1. Sc₅S₇ (space group #12), N in an interstitial position: r2SCAN binding energy of one added N atom -0.70 eV, volume that one added N atom takes up 9.5 Å³, change of the cell's net moment with one N atom added 0.00 μB
2. SmCrO3 (space group Pnma): r2SCAN formation energy -3.2 eV per atom
3. Mg₇Ag₁₂Ga (space group #160), (0001) surface plane: r2SCAN surface energy 1.0 J/m²
4. YBiS3 (space group P21/m), (001) surface: the study of adsorption in HSE06 (starting from r2SCAN+rVV10's structures) adsorption energy of O by HSE06 1.57 eV, adsorption energy of S by HSE06 1.11 eV, adsorption energy of O less that of S by HSE06 0.47 eV
5. Li₆₀Ta₁₁AsO₆₀ (space group #12): r2SCAN net magnetic moment 0.0 μB per atom
6. InWO₄ (space group #2): PBEsol formation energy -1.9 eV per atom
7. Sc₈RuV₇O₃₂ (space group #5): r2SCAN density 4.41 g/cm³, energy above competing phases 42 meV/atom, cohesive energy 6.36 eV/atom
8. ScAsO₃ (space group #160), (01-11) surface plane: r2SCAN surface energy 0.9 J/m²
9. ScCuZn (space group Amm2): r2SCAN volume 16 Å³ per atom
10. wurtzite-stannite Ag₂ZnGeS₄: HSE06 calculated band gap 1.9 eV [measured: Ag2ZnGeS4 (tetragonal, I-42m): band gap 2.5 eV]
11. BaMg2(PO4)2 (space group P-3): r2SCAN0 net magnetic moment 0.0 μB per atom
12. monoclinic Sr₂CdWO₆: HSE06 calculated least direct gap 4.84 eV, density 6.91 g/cm³, energy above competing phases -18 meV/atom